First-principles data

Calculations on orthorhombic BaPbPI (No. 25) with AM05 yield a softest optical mode frequency at q = 0 (negative if unstable) of -32.64 cm⁻¹. With PBE, we obtain for a sheet of ZnHgBr4 (+1.2% biaxial strain in its plane) a softest optical mode frequency at q = 0 (negative if unstable) of -137.2 cm⁻¹. Calculations on cubic CaFeH3 (No. 221) with PBE yield a softest optical mode frequency at q = 0 (negative if unstable) of 239.1 cm⁻¹. With r2SCAN, we obtain for α2-Ti3Ga (ε_[11-20] = +1.5%, uniaxial) a softest optical mode frequency at q = 0 (negative if unstable) of 139.5 cm⁻¹. With PBE, we obtain for a sheet of TlBr (thallous bromide) a softest optical mode frequency at q = 0 (negative if unstable) of 22.68 cm⁻¹. Calculations on hcp metallic lithium (No. 194) ([11-20], [1-100] shear strain component = +5.4%) with MEAM (force field) yield a softest optical mode frequency at q = 0 (negative if unstable) of 109.2 cm⁻¹. With PBE, we obtain for tetragonal BaCa2PbO (No. 123) a softest optical mode frequency at q = 0 (negative if unstable) of 44.50 cm⁻¹. Calculations on tetragonal Ca2PbHf3O9 (No. 123) with MACE-MPA-0 (machine-learned potential) yield a softest optical mode frequency at q = 0 (negative if unstable) of -145.0 cm⁻¹. With PET-OMat-S (machine-learned potential), we obtain for wurtzite CdO (P63mc) a softest optical mode frequency at q = 0 (negative if unstable) of 64.40 cm⁻¹. Calculations on cubic ordered AlSb0.75P0.25 (No. 215) (ε_[111] = +1%, uniaxial) with PBEsol yield a softest optical mode frequency at q = 0 (negative if unstable) of 65.93 cm⁻¹. Calculations on a sheet of Ti2N2FBr (+1.5% biaxial strain in its plane) with PBEsol (remark: doubtful) yield a softest optical mode frequency at q = 0 (negative if unstable) of -172.5 cm⁻¹. Calculations on Ti2N2ClBr (Pmm2) (-1.5% biaxial strain in the (001) plane) with LDA yield a softest optical mode frequency at q = 0 (negative if unstable) of 79.76 cm⁻¹.